Calculated properties

r2SCAN run on Sm3Ni2B2N3 (I4/mmm), (112) surface, no spin finished: work function = 2.8 eV
r2SCAN run on MnFe6Ge2 (P-3m1), (01-12) surface finished: work function = 4.2 eV
r2SCAN+rVV10 run on Gd2CoIrB4 (P21/m), (101) surface finished: work function = 2.4 eV
r2SCAN+D4 run on Li1 Te2 Zr1 (0001) (P-3m1) finished: work function = 2.4 eV
r2SCAN run on Rh1 Ru3 Si4 (100) (Im-3m) finished: work function = 4.6 eV
r2SCAN+rVV10 run on Sc1 Te1 (100) (Fm-3m) finished: work function = 3.5 eV
r2SCAN run on Be1 N2 W1 (10-10) (P63mc) finished: work function = 4.1 eV
r2SCAN run on B6 Os1 Re1 Ru1 (10-12) (P-3m1) finished: work function = 5.1 eV
PBEsol run on ScHfB4 (Immm), (101) surface finished: work function = 3.5 eV
r2SCAN run on Rh2Si (Pnma), (112) surface finished: work function = 4.7 eV
r2SCAN run on LaNiN (P42/mmc), (101) surface, no spin finished: work function = 2.3 eV
r2SCAN run on Co1 Fe4 Ni2 (10-14) (R-3m) finished: work function = 4.4 eV
PBEsol run on Al1 Mg1 Y1 (10-13) (P63/mmc) finished: work function = 3.4 eV
r2SCAN+rVV10 run on K3C4S (R-3m), (0001) surface finished: work function = 2.8 eV
r2SCAN run on N12 Sc7 Ti4 (2-12) (P-1) finished: work function = 2.9 eV
r2SCAN+rVV10 run on Ir1 Se1 Te1 (101) (Pnma) finished: work function = 5.2 eV
r2SCAN run on As1 Li6 Pd5 (121) (P2/m) finished: work function = 4.1 eV
r2SCAN run on As6 Ge1 Si7 (201) (C2/m) finished: work function = 5.1 eV
r2SCAN+rVV10 run on Bi1 Se2 Y1 (01-12) (R-3m) finished: work function = 4.3 eV
r2SCAN+rVV10 run on Li2 Pd1 (0001) (R-3m) finished: work function = 3.6 eV
r2SCAN run on Bi1 Hf2 S1 (10-10) (P63/mmc) finished: work function = 3.8 eV
r2SCAN+rVV10 run on As3 La4 (110) (I4/mmm) finished: work function = 2.8 eV
r2SCAN run on Cu1 Nb1 Si1 (112) (Pnma) finished: work function = 4.7 eV
r2SCAN run on K1 Nb1 Te2 (10-12) (P63/mmc) finished: work function = 3.4 eV
r2SCAN run on Pd5Cu2In2 (P4/mmm), (301) surface finished: work function = 4.7 eV
r2SCAN run on B6 Sc2 Ta1 (10-10) (P6/mmm) finished: work function = 3.8 eV
r2SCAN run on MnNi4Al2Ge (R-3m), (01-15) surface finished: work function = 4.3 eV
PBEsol run on Rh1 Tc3 Y2 (0001) (P63/mmc) finished: work function = 2.8 eV
r2SCAN run on Bi1 Ga1 In2 O5 (0001) (P-6m2) finished: work function = 3.5 eV
r2SCAN run on La1 Sb2 Sc1 (10-14) (R-3m) finished: work function = 4.0 eV
r2SCAN run on Co1 Zn1 (100) (P4/mmm) finished: work function = 4.3 eV
r2SCAN run on Mg1 N3 Zr2 (150) (Immm) finished: work function = 2.2 eV